With r2SCAN+rVV10, we obtain for NdCsTe2 (R-3m) (absolute temperature 300 K) a frequency ω at which the normalized cumulative κ_L reaches 50% of 39 1/cm and a frequency ω at which the normalized cumulative κ_L reaches 90% of 80 1/cm.